Simulation summary

Q: What does DFT-r2SCAN give for tetragonal (P42/nmc) Hf0.5Zr0.5O2 with Mg on 3.12% of the cation sites and compensating vacancies on 1.56% of the O sites (clamped to the polar phase's (111) plane at 0% biaxial strain, in its own lowest orientation, one quasi-random Zr16Hf15MgO63 cell) (remark: not checked against measurements)?
A: The shortest lattice parameter of the pseudocubic cell is 5.079 angstrom, the intermediate pseudocubic lattice parameter is 5.084 angstrom and the longest edge of the pseudocubic cell is 5.206 angstrom.

Q: What does DFT-r2SCAN give for germanium and titanium co-doped Hf0.5Zr0.5O2, monoclinic P21/c polymorph, 6.25% and 6.25% of cation sites respectively (stress-free, one quasi-random Hf14Zr14Ge2Ti2O64 cell) (remark: not checked against measurements)?
A: The shortest lattice parameter of the pseudocubic cell is 5.098 angstrom, the intermediate pseudocubic lattice parameter is 5.129 angstrom and the longest edge of the pseudocubic cell is 5.336 angstrom.

Q: What does DFT (LDA) give for tetragonal (P42/nmc) HfO2:La,F with La at a cation-site fraction of 12.5% and F at an anion-site fraction of 6.25% (stress-free, one quasi-random Hf28La4O60F4 cell) (remark: not checked against measurements; the tetragonal cell is distorted, and is tetragonal only on average)?
A: The shortest lattice parameter of the pseudocubic cell is 5.115 angstrom, the intermediate pseudocubic lattice parameter is 5.125 angstrom and the longest edge of the pseudocubic cell is 5.137 angstrom.

Task: estimate the DFT (LDA) result for Gd-doped monoclinic ZrO2 (P21/c) with Gd on 12.5% of cation sites and charge-compensating vacancies on 3.12% of O sites (clamped to the polar phase's (001) plane at 0% biaxial strain, in its own lowest orientation, one quasi-random Zr28Gd4O62 cell) (remark: not checked against measurements).
Answer: shortest lattice parameter of the pseudocubic cell 5.064 angstrom, intermediate pseudocubic lattice parameter 5.228 angstrom and longest edge of the pseudocubic cell 5.281 angstrom

Task: estimate the DFT-PBEsol result for monoclinic (P21/c) ZrO2 with Sn on 37.5% of the cation sites (stress-free, one quasi-random Zr20Sn12O64 cell) (remark: not checked against measurements; the monoclinic phase is strongly distorted).
Answer: shortest lattice parameter of the pseudocubic cell 5.068 angstrom, intermediate pseudocubic lattice parameter 5.150 angstrom and longest edge of the pseudocubic cell 5.450 angstrom

Task: estimate the r²SCAN+rVV10 result for HfO2:Ce (Pca2₁, Ce on 6.25% of cation sites) (clamped to the polar phase's (111) plane at -2% biaxial strain, in its own lowest orientation, one quasi-random Hf30Ce2O64 cell) (remark: not checked against measurements).
Answer: shortest lattice parameter of the pseudocubic cell 5.022 angstrom, intermediate pseudocubic lattice parameter 5.040 angstrom and longest edge of the pseudocubic cell 5.201 angstrom

Task: estimate the DFT-r2SCAN result for monoclinic (P21/c) HfO2 with uncompensated vacancies on 1.56% of the O sites (stress-free, Hf32O63 cell) (remark: not checked against measurements).
Answer: shortest lattice parameter of the pseudocubic cell 5.112 angstrom, intermediate pseudocubic lattice parameter 5.182 angstrom and longest edge of the pseudocubic cell 5.288 angstrom

Q: What does r²SCAN+rVV10 give for tetragonal (P42/nmc) Hf0.5Zr0.5O2:V,N with V at a cation-site fraction of 6.25% and N at an anion-site fraction of 3.12% (stress-free, one quasi-random Hf15Zr15V2O62N2 cell) (remark: not checked against measurements)?
A: The shortest lattice parameter of the pseudocubic cell is 5.055 angstrom, the intermediate pseudocubic lattice parameter is 5.063 angstrom and the longest edge of the pseudocubic cell is 5.207 angstrom.

Task: estimate the DFT-PBEsol result for oxygen-deficient antipolar Pbca HfO2 with cation fractions of 6.25% Al and 3.12% Ti compensated by vacancies at 1.56% of the oxygen positions (stress-free, one quasi-random Hf29Al2TiO63 cell) (remark: not checked against measurements).
Answer: shortest lattice parameter of the pseudocubic cell 4.971 angstrom, intermediate pseudocubic lattice parameter 5.015 angstrom and longest edge of the pseudocubic cell 5.187 angstrom

Task: estimate the DFT-r2SCAN result for tetragonal (P42/nmc) Hf0.5Zr0.5O2:Ga,F with Ga at a cation-site fraction of 6.25% and F at an anion-site fraction of 3.12% (stress-free, one quasi-random Hf15Zr15Ga2O62F2 cell) (remark: not checked against measurements).
Answer: shortest lattice parameter of the pseudocubic cell 5.075 angstrom, intermediate pseudocubic lattice parameter 5.079 angstrom and longest edge of the pseudocubic cell 5.226 angstrom

Task: estimate the r²SCAN+rVV10 result for tetragonal (P42/nmc) HfO2 with Be on 9.38% of the cation sites and compensating vacancies on 4.69% of the O sites (stress-free, one quasi-random Hf29Be3O61 cell) (remark: not checked against measurements; the tetragonal cell is distorted, and is tetragonal only on average).
Answer: shortest lattice parameter of the pseudocubic cell 5.044 angstrom, intermediate pseudocubic lattice parameter 5.055 angstrom and longest edge of the pseudocubic cell 5.164 angstrom

Q: What does DFT-PBEsol give for ZrO2:Ti (Pca2₁, Ti on 6.25% of cation sites) (clamped to the polar phase's (111) plane at 0% biaxial strain, in its own lowest orientation, one quasi-random Zr30Ti2O64 cell) (remark: not checked against measurements)?
A: The shortest lattice parameter of the pseudocubic cell is 5.027 angstrom, the intermediate pseudocubic lattice parameter is 5.052 angstrom and the longest edge of the pseudocubic cell is 5.251 angstrom.

Q: What does DFT (LDA) give for In+Ta co-substituted Hf0.5Zr0.5O2 with the tetragonal P42/nmc structure (cation-site fractions: 3.12% In, 3.12% Ta) (stress-free, one quasi-random Hf15Zr15InTaO64 cell) (remark: not checked against measurements)?
A: The shortest lattice parameter of the pseudocubic cell is 5.017 angstrom, the intermediate pseudocubic lattice parameter is 5.018 angstrom and the longest edge of the pseudocubic cell is 5.119 angstrom.

Q: What does r²SCAN+rVV10 give for Al-doped monoclinic HfO2 (P21/c) with Al on 6.25% of cation sites and charge-compensating vacancies on 1.56% of O sites (clamped to the polar phase's (111) plane at -1% biaxial strain, in its own lowest orientation, one quasi-random Hf30Al2O63 cell) (remark: not checked against measurements; the monoclinic phase is strongly distorted)?
A: The shortest lattice parameter of the pseudocubic cell is 5.026 angstrom, the intermediate pseudocubic lattice parameter is 5.115 angstrom and the longest edge of the pseudocubic cell is 5.327 angstrom.

Q: What does r²SCAN+rVV10 give for Y:ZrO2 in the antipolar Pbca phase, 6.25 cation% Y, with compensating V_O on 1.56% of O sites (clamped to the polar phase's (111) plane at +1% biaxial strain, in its own lowest orientation, one quasi-random Zr30Y2O63 cell) (remark: not checked against measurements)?
A: The shortest lattice parameter of the pseudocubic cell is 5.076 angstrom, the intermediate pseudocubic lattice parameter is 5.133 angstrom and the longest edge of the pseudocubic cell is 5.289 angstrom.

Task: estimate the DFT-HSE06 result for Mn-doped monoclinic HfO2 (P21/c) with Mn on 3.12% of cation sites and charge-compensating vacancies on 1.56% of O sites (stress-free, one quasi-random Hf31MnO63 cell) (remark: not checked against measurements).
Answer: shortest lattice parameter of the pseudocubic cell 5.132 angstrom, intermediate pseudocubic lattice parameter 5.172 angstrom and longest edge of the pseudocubic cell 5.303 angstrom

Task: estimate the DFT (LDA) result for Y-doped monoclinic Hf0.5Zr0.5O2 (P21/c) with Y on 6.25% of cation sites and charge-compensating vacancies on 1.56% of O sites (clamped to the polar phase's (001) plane at -3% biaxial strain, in its own lowest orientation, one quasi-random Hf15Zr15Y2O63 cell) (remark: not checked against measurements).
Answer: shortest lattice parameter of the pseudocubic cell 4.862 angstrom, intermediate pseudocubic lattice parameter 5.051 angstrom and longest edge of the pseudocubic cell 5.382 angstrom

Q: What does r²SCAN+rVV10 give for ZrO2 in the tetragonal P42/nmc structure with Er replacing 6.25% of the cations, charge-balanced by vacancies on 1.56% of the O sites (clamped to the polar phase's (111) plane at 0% biaxial strain, in its own lowest orientation, one quasi-random Zr30Er2O63 cell) (remark: not checked against measurements)?
A: The shortest lattice parameter of the pseudocubic cell is 5.093 angstrom, the intermediate pseudocubic lattice parameter is 5.103 angstrom and the longest edge of the pseudocubic cell is 5.201 angstrom.

Q: What does DFT-PBEsol give for La-doped monoclinic ZrO2 (P21/c) with La on 18.8% of cation sites and charge-compensating vacancies on 4.69% of O sites (stress-free, one quasi-random Zr26La6O61 cell) (remark: not checked against measurements)?
A: The shortest lattice parameter of the pseudocubic cell is 5.236 angstrom, the intermediate pseudocubic lattice parameter is 5.285 angstrom and the longest edge of the pseudocubic cell is 5.361 angstrom.

Task: estimate the DFT-PBEsol result for ZrO2 in the tetragonal P42/nmc structure with Zn replacing 9.38% of the cations, charge-balanced by vacancies on 4.69% of the O sites (stress-free, one quasi-random Zr29Zn3O61 cell) (remark: not checked against measurements; the tetragonal cell is distorted, and is tetragonal only on average).
Answer: shortest lattice parameter of the pseudocubic cell 5.087 angstrom, intermediate pseudocubic lattice parameter 5.104 angstrom and longest edge of the pseudocubic cell 5.123 angstrom

Task: estimate the DFT-r2SCAN result for Lu+Nb co-substituted Hf0.5Zr0.5O2 with the tetragonal P42/nmc structure (cation-site fractions: 12.5% Lu, 12.5% Nb) (stress-free, one quasi-random Hf12Zr12Lu4Nb4O64 cell) (remark: not checked against measurements).
Answer: shortest lattice parameter of the pseudocubic cell 5.091 angstrom, intermediate pseudocubic lattice parameter 5.104 angstrom and longest edge of the pseudocubic cell 5.207 angstrom

Task: estimate the DFT-PBEsol result for the non-polar Pbcn phase of Hf0.5Zr0.5O2 with 18.8% of the cations replaced by Sn (stress-free, one quasi-random Hf13Zr13Sn6O64 cell) (remark: not checked against measurements).
Answer: shortest lattice parameter of the pseudocubic cell 4.924 angstrom, intermediate pseudocubic lattice parameter 5.199 angstrom and longest edge of the pseudocubic cell 5.695 angstrom

Task: estimate the r²SCAN+rVV10 result for Co:ZrO2 in the antipolar Pbca phase, 6.25 cation% Co, with compensating V_O on 3.12% of O sites (stress-free, one quasi-random Zr30Co2O62 cell) (remark: not checked against measurements).
Answer: shortest lattice parameter of the pseudocubic cell 5.022 angstrom, intermediate pseudocubic lattice parameter 5.101 angstrom and longest edge of the pseudocubic cell 5.246 angstrom

Q: What does DFT-HSE06 give for ZrO2 in the tetragonal P42/nmc structure with Tm replacing 18.8% of the cations, charge-balanced by vacancies on 4.69% of the O sites (stress-free, one quasi-random Zr26Tm6O61 cell) (remark: not checked against measurements; the tetragonal cell is distorted, and is tetragonal only on average; nearer to cubic than to tetragonal)?
A: The shortest lattice parameter of the pseudocubic cell is 5.135 angstrom, the intermediate pseudocubic lattice parameter is 5.135 angstrom and the longest edge of the pseudocubic cell is 5.141 angstrom.

Task: estimate the DFT-r2SCAN result for antipolar orthorhombic (Pbca) Hf0.5Zr0.5O2 with Y on 6.25% of the cation sites, Ti on 3.12% of the cation sites and compensating vacancies on 1.56% of the O sites (stress-free, one quasi-random Zr15Hf14Y2TiO63 cell) (remark: not checked against measurements).
Answer: shortest lattice parameter of the pseudocubic cell 5.053 angstrom, intermediate pseudocubic lattice parameter 5.084 angstrom and longest edge of the pseudocubic cell 5.259 angstrom

Task: estimate the DFT-r2SCAN result for tetragonal (P42/nmc) ZrO2:Ta,N with Ta at a cation-site fraction of 6.25% and N at an anion-site fraction of 3.12% (stress-free, one quasi-random Zr30Ta2O62N2 cell) (remark: not checked against measurements).
Answer: shortest lattice parameter of the pseudocubic cell 5.092 angstrom, intermediate pseudocubic lattice parameter 5.093 angstrom and longest edge of the pseudocubic cell 5.242 angstrom

Task: estimate the DFT-r2SCAN result for oxygen-deficient antipolar Pbca HfO2 with cation fractions of 3.12% La and 3.12% Sc compensated by vacancies at 1.56% of the oxygen positions (stress-free, one quasi-random Hf30LaScO63 cell) (remark: not checked against measurements).
Answer: shortest lattice parameter of the pseudocubic cell 5.014 angstrom, intermediate pseudocubic lattice parameter 5.088 angstrom and longest edge of the pseudocubic cell 5.242 angstrom

Q: What does DFT (LDA) give for Ca-doped monoclinic Hf0.5Zr0.5O2 (P21/c) with Ca on 3.12% of cation sites and charge-compensating vacancies on 1.56% of O sites (clamped to the polar phase's (111) plane at +3% biaxial strain, in its own lowest orientation, one quasi-random Zr16Hf15CaO63 cell) (remark: not checked against measurements)?
A: The shortest lattice parameter of the pseudocubic cell is 4.938 angstrom, the intermediate pseudocubic lattice parameter is 5.095 angstrom and the longest edge of the pseudocubic cell is 5.308 angstrom.

Q: What does DFT-PBEsol give for Hf0.5Zr0.5O2 in the tetragonal P42/nmc structure with Sr replacing 6.25% of the cations, charge-balanced by vacancies on 3.12% of the O sites (clamped to the polar phase's (111) plane at 0% biaxial strain, in its own lowest orientation, one quasi-random Hf15Zr15Sr2O62 cell) (remark: not checked against measurements; the tetragonal cell is distorted, and is tetragonal only on average)?
A: The shortest lattice parameter of the pseudocubic cell is 5.120 angstrom, the intermediate pseudocubic lattice parameter is 5.132 angstrom and the longest edge of the pseudocubic cell is 5.146 angstrom.

Task: estimate the DFT-r2SCAN result for antipolar orthorhombic (Pbca) Hf0.5Zr0.5O2 doped with 37.5 cat.% Ti (stress-free, one quasi-random Ti12Hf10Zr10O64 cell) (remark: not checked against measurements).
Answer: shortest lattice parameter of the pseudocubic cell 4.899 angstrom, intermediate pseudocubic lattice parameter 4.984 angstrom and longest edge of the pseudocubic cell 5.148 angstrom

Q: What does r²SCAN+rVV10 give for the antipolar Pbca polymorph of ZrO2 with germanium on 12.5% of the metal sites (each cation plane normal to the polar phase's b axis filled before the adjacent one is started) (stress-free, Zr28Ge4O64 cell) (remark: not checked against measurements)?
A: The shortest lattice parameter of the pseudocubic cell is 5.002 angstrom, the intermediate pseudocubic lattice parameter is 5.062 angstrom and the longest edge of the pseudocubic cell is 5.226 angstrom.

Q: What does DFT (LDA) give for P21/c-HfO2 (clamped to the polar phase's (011) plane at +1% biaxial strain, in its own lowest orientation) (remark: not checked against measurements)?
A: The shortest lattice parameter of the pseudocubic cell is 4.917 angstrom, the intermediate pseudocubic lattice parameter is 5.184 angstrom and the longest edge of the pseudocubic cell is 5.234 angstrom.